Calculated properties

According to r2SCAN+rVV10, polar orthorhombic (Pca21) Hf0.5Zr0.5O2 with La on 12.5% of the cation sites and compensating vacancies on 3.12% of the O sites (clamped to the polar phase's (111) plane at 0% biaxial strain, in its own lowest orientation, one quasi-random Hf14Zr14La4O62 cell) has an average volume per cation of 34.94 Å^3 and an in-plane film stress, averaged over the two in-plane directions (tensile > 0) of 0.7 GPa.
At the PBEsol on HSE06 geometries level, the (Cu_i–Mg_Si) defect complex in α-quartz silica (P3221, #154) (charge +2, spin 3/2, about C1 symmetry, nucleus: O with 1 Si at 1.68 Å and 1 Mg at 1.93 Å, 3.18 Å from the atom with the most spin) shows an isotropic hyperfine interaction with the oxygen-17 nucleus of -6.55 MHz, a ¹⁷O dipolar hyperfine coupling T (A∥ = a_iso + 2T) of -30.5 MHz, a ¹⁷O CQ of -9.46 MHz and a ∫(ρ↑ − ρ↓) dV over the atom's Voronoi cell of 0.620 electrons.
At the HSE06 ΔSCF on r2SCAN+rVV10 geometries level, a C atom (bonded to H and 2 O, and to O of the surface) of intact adsorbed HCOOH on hydroxylated bixbyite In2O3(111) surface with 3.4 bridging OH groups per nm² (0.56 nm⁻² coverage) (remark: at best metastable, as a reacted form is lower) shows a BE(C 1s) relative to E_vac of the surface prior to adsorption (single-line experimental calibration) of 293.00 eV.
At the r2SCAN+rVV10 level, an isolated Zn adatom on Cl-terminated Si(100)-(2×1) (one Cl per dimer atom) shows an adatom–Si bond length (shortest) at the most stable site of 2.78 Å, a had at the global-minimum site (zero at the clean surface's outermost atom) of -1.06 Å, a Bader charge at the lowest-energy site of 0.31 e and an absolute value of the Hirshfeld-projected spin moment on the adatom, most stable site of 0.00 μ_B.
At the RPBE + harmonic transition-state theory on rescaled r2SCAN geometries and vibrations level, diffusion of interstitial S in TaN (tantalum nitride) (P-6m2, #187) (in its stable configuration S displaces N and occupies its site, in the direction of fastest diffusion, which lies in the (001) plane) (remark: not checked against measurements; the small cell strains the interstitial, raising its energy; the small cell strains the saddle, raising its energy; a lower path may have been missed; most of the impurity would be trapped at vacancies, so a measured diffusivity would be lower) shows a log10 of the diffusion coefficient in m²/s at 100 °C of -66.7, a log10 of the diffusion coefficient in m²/s at 400 °C of -40.0, a log10 of the diffusion coefficient in m²/s at 800 °C of -27.7, an apparent activation energy of the diffusion coefficient at 400 °C of 4.44 eV and a log₁₀[D₀/(m² s⁻¹)] at 400 °C of -6.8.
According to transition-state theory on r2SCAN+rVV10, the reaction SiH4(g) → SiH3* + H* (dissociative adsorption) at the two atoms of one dimer (bare As and bare As) on clean AlAs(001)-c(4×4)β surface (middle dimer of its block, 1.28 nm² cell) (remark: this method missed its lab check on barriers) has a log10 reaction rate (s⁻¹ per free site, from the gas, 1 Torr, 400 °C) of -6.8, a log10 reaction rate (s⁻¹ per free site, from the gas, 1 Torr, 550 °C) of -4.9, a log10 reaction rate (s⁻¹ per free site, from the gas, 1 Torr, 700 °C) of -3.5 and a log10 of the rate constant (s⁻¹) for reaction from the adsorbed state at 400 °C of 0.4.
According to r²SCAN, Hf substituting for Ta in amorphous Ni50Ta50 (mean across local environments, one per site) (remark: a learned potential made the glass) has a QTAIM charge of Hf of 1.19 e, a QTAIM atomic volume of Hf of 13.7 Å^3, a local magnetic moment of Hf of 0 μ_B and a minimum interatomic distance to Hf of 2.51 Å.
At the ωB97M-V//r2SCAN+rVV10 level, CO adsorbed at bare 4H-SiC (11-20) (molecular adsorbate, areal density 0.93 nm⁻²) (remark: the same calculation in r2SCAN+rVV10 missed its lab check) shows a ΔE_ads (negative means binding) of -1.02 eV.
According to r2SCAN+rVV10//rev-vdW-DF2, Al(iPr-amd)(C2H5) adsorbed on Al/Cu-terminated θ-CuAl2(101) (iPr-amd: N,N'-diisopropylacetamidinate) (remark: the same calculation in rev-vdW-DF2 missed its lab check) has a formation energy relative to Al(s), CH4(g), NH3(g) and H2(g) of 6.40 eV.
At the r2SCAN on HSE06 geometries level, the (Si_Zr–Cl_O) defect complex in monoclinic zirconia (charge 0, spin 1/2, on the O site with 3 Zr at a mean 2.09 Å, about C1 symmetry, nucleus: Zr with 7 O at 2.05 to 2.31 Å, 3.3 Å from the atom with the most spin) (remark: not checked against measurements; this charge is never the stable one) shows an e²qQ/h (⁹¹Zr) of -22.5 MHz.
At the r2SCAN molecular dynamics level, the recoil ejection of SiCl from the surface of β-Si3N4(0001) carrying 6.0 nm⁻² Cl and 6.0 nm⁻² NH (one trajectory at 0 K in a 1.50 nm² cell, SiCl recoiling as a unit along the outward normal with 33.22 eV, with 3 Si-N bonds to the surface and Si 1.80 Å under the highest atom, departing fragment: kicked atoms with clinging ligands, less any broken away) shows a retarding force on the leaving fragment at 5.39 fs of 7.49 eV/Å, a retarding force on the leaving fragment at 10.87 fs of 9.02 eV/Å, a retarding force on the leaving fragment at 16.49 fs of 6.71 eV/Å, a retarding force on the leaving fragment at 23.2 fs of 4.04 eV/Å, a retarding force on the leaving fragment at 29.08 fs of 2.91 eV/Å and a retarding force on the leaving fragment at 36.12 fs of 3.07 eV/Å.
At the r²SCAN level, an added carbon atom in amorphous Mo2C (single cell, lowest-energy configuration, local environment Mo (2.06, 2.09, 2.11, 2.13, 2.13, 2.23 Å), no ZPE) (remark: not checked against measurements; a learned potential made the glass) shows a lowest-energy-site solution energy per atom vs. diamond of -0.57 eV.
According to LAK on r2SCAN geometries, a Zn atom (bonded to 4 O at 1.91 to 2.06 Å) (the highest in coupling of 3 such) in gallium zinc oxide (amorphous, 1 Ga per 2 Zn) (defect-free quenched configuration #4) (remark: such values missed their lab check; a learned potential made the glass) has a ⁶⁷Zn quadrupolar coupling constant C_Q of 21.7 MHz.
At the transition-state theory on r2SCAN+rVV10 level, the reaction H2O → OH* + H* (dissociative adsorption) on bare Ag(111) (1.15 nm² cell) (remark: this method missed its lab check on barriers) shows a base-10 logarithm of the per-site rate (s⁻¹, per free site) of barrier crossing from the gas at 1 Torr and 100 °C of -12.3, a base-10 logarithm of the per-site rate (s⁻¹, per free site) of barrier crossing from the gas at 1 Torr and 200 °C of -9.1, a base-10 logarithm of the per-site rate (s⁻¹, per free site) of barrier crossing from the gas at 1 Torr and 300 °C of -6.9, a base-10 logarithm of the per-site rate (s⁻¹, per free site) of barrier crossing from the gas at 1 Torr and 400 °C of -5.3, a log10 of the rate constant in s⁻¹ from the adsorbed state at 100 °C of -7.7 and a log10 of the rate constant in s⁻¹ from the adsorbed state at 200 °C of -3.6.
According to HSE06 ΔSCF on r2SCAN geometries, the (Zr_Al–Y_Al) defect complex in wurtzite aluminum nitride (charge +1, atom: Zr with 5 N at 2.03 to 2.76 Å, part of the defect) (remark: such values missed their lab check, which had only other elements) has a Zr 3d core-level binding energy shift relative to substitutional Zr on the Al site in charge state +1 of -0.19 eV.
According to r²SCAN, diffusion of interstitial Ga in Ta4N3 (I4/mmm, #139) (vacancy-ordered rock-salt structure) (remark: not checked against measurements; the ideal crystal is unstable in this method; a lower path may be missing) has a migration barrier within the (001) plane of 4.59 eV, an upper bound on the migration barrier for three-dimensional diffusion of 4.97 eV and a solution energy at the highest saddle point, relative to bulk Ga of 9.23 eV.
At the r2SCAN+rVV10 level, the reaction Mg-O + NH3 → Mg-NH2 + H-O of one molecule with one Mg-O bond in a-MgSiO3 (at one 1.91 Å bond picked for a low transition state, with the attacked Mg bonded to 5 O, and the leaving O to 1 Si and 2 Mg at angles of 88° and 170° to the bond, at the transition state) (remark: a learned potential made the glass; other bonds change too; the attacked bond doesn't fully break) shows an imaginary vibrational frequency with the remaining glass atoms frozen of 385 cm^-1, a leaving-group distance d(Mg–O_lg) at the attacked Mg of 2.24 Å, a d(Mg–N) between the attacked atom and the N from the molecule of 2.17 Å, a separation of the migrating hydrogen from the molecule-derived nitrogen of 1.76 Å and a distance d(O–H) between the leaving and transferred atoms of 0.98 Å.
At the HSE06 level, missing O atom near the interface of amorphous HfO2 with amorphous SiO2, atomistic model 2 (1.0 Å into the amorphous HfO2 from interface 1, total charge 0, reaction: the O vacancy + H2 → 2 H on its cations) (remark: one path at one site in one model; the H2 is bound to the site; not checked against measurements) shows an initial-state energy relative to the isolated neutral site and gas-phase H2 of 0.58 eV, an energy of the transition state with respect to the neutral site plus free H2 of 0.65 eV and a final-state energy relative to the isolated neutral site and gas-phase H2 of -0.69 eV.
According to ωB97M-V//ωB97X-D3(BJ), RuF5 + Al(C2H5)3 → Ru(C2H5)F4 + Al(C2H5)2F (gas-phase ligand exchange) (remark: not checked against measurements) has a ΔH of reaction at 298 K of -334.3 kJ mol⁻¹, a reaction free energy ΔG at 100 °C and 1 bar of -343.3 kJ mol⁻¹, a reaction free energy ΔG at 200 °C and 1 bar of -345.8 kJ mol⁻¹, a reaction free energy ΔG at 300 °C and 1 bar of -348.4 kJ mol⁻¹ and a reaction free energy ΔG at 400 °C and 1 bar of -351.1 kJ mol⁻¹.
According to HSE06, the (Zr_Al–Si_Al) defect complex in α-alumina (charge -1, spin 1/2, about C1 symmetry, nucleus: O with 2 Al at 1.73 to 1.74 Å and 1 Zr at 2.10 Å, 2.1 Å from the atom with the most spin) (remark: this charge is never the stable one) has an isotropic hyperfine interaction with the oxygen-17 nucleus of -1.20 MHz, a ¹⁷O dipolar hyperfine coupling T (A∥ = a_iso + 2T) of -5.31 MHz, a ¹⁷O CQ of -2.74 MHz, an EFG asymmetry parameter η of 0.32, a ∫(ρ↑ − ρ↓) dV over the atom's Voronoi cell of 0.053 electrons and a net p-electron spin within the atom's projector augmented-wave sphere of 0.012 electrons.
At the PBEsol on HSE06 geometries level, the (Ga_Hf–Ga_Hf) defect complex in ordered Hf0.5Zr0.5O2 (Pc, #7) (polar orthorhombic phase, Hf and Zr in alternate (001) planes, charge -1, spin 1/2, about C1 symmetry, nucleus: O with 1 Hf at 2.04 Å, 1 Ga at 2.16 Å, 1 Zr at 2.16 Å and 1 O at 2.27 Å, 2.27 Å from the atom with the most spin) (remark: this charge is never the stable one) shows an isotropic hyperfine interaction with the oxygen-17 nucleus of -48.4 MHz, a ¹⁷O dipolar hyperfine coupling T (A∥ = a_iso + 2T) of -46.7 MHz, a ¹⁷O CQ of -3.98 MHz and a ∫(ρ↑ − ρ↓) dV over the atom's Voronoi cell of 0.298 electrons.
At the HSE06 level, an extra Br atom at the dangling bond of a Si atom bound to three O atoms near the interface of SiO2 on the (0001) and (000-1) faces of 4H-SiC (4.6 Å into a-SiO2 from interface 1, SiO2/4H-SiC(0001) (Si face)) (remark: one site in one model) shows a net spin polarization N↑ − N↓ in charge state 0 of 0.00 μ_B, a shortest bond length of the Br atom, to Si, charge state 0 of 2.177 Å and an IAO charge of the Br atom, charge state 0 of -0.20 e.
According to HSE06-D3(BJ)//r2SCAN+rVV10, the etch step *Ga + *AsH2 + HF(g) → *Ga-F + AsH3(g) (HF turning AsH2 into AsH3; once the site has reacted with 2 HF) on clean (110) facet of GaAs (periodic slab with a lateral area of 1.35 nm²) (remark: not checked against measurements; a better way to the gas may need less) has an energy required to desorb the volatile reaction product of 1.24 eV.
According to HSE06 on r2SCAN geometries, heavily selenium-doped 3C-SiC (F-43m, doping concentration 1.5×10²¹ cm⁻³, 3.12% C-site substitution) (periodic neutral impurities, r2SCAN lattice of the undoped host, spin-orbit coupling neglected) (remark: not checked against measurements) has a rigid-band EF − E_CBM of the pure host at equal electron concentration of 0.983 eV and a Fermi-level DOS of the undoped crystal in the rigid-band approximation (RBA) at the same electron density n of 5.4e+21 per eV per cm³.